DFT results

compound, symmetry, system, method, calculated Eg [eV]
SrPd₂GaP, "I4mm, tetragonal", -, DFT (r2SCAN), 0.00
K₅CuBi₂, "R3̄m, rhombohedral", -, WC, 0.23
BaOsGeO₆, "P312, trigonal", strained +3.6% in shear between [11̄00] and [112̄0], AM05, 0.00
Pb₂GeBr₆, "R3̄m, rhombohedral", -, r2SCAN+rVV10, 2.20
LuMnRh₂, "Pmmm, orthorhombic", -, MS0, 0.00
NaMg2AlSeS3, Cm, -2% biaxial strain in the (010) plane, DFT (PBEsol), 3.02
TaWS₂Te₂, "P3m1, trigonal", "ε_biax = -3.6% in the (0001) plane, all other strains zero", rev-vdW-DF2, 0.00
Si₂H₂Cl₄, "P2₁/c, monoclinic", 3 GPa, HSE06+D3, 5.70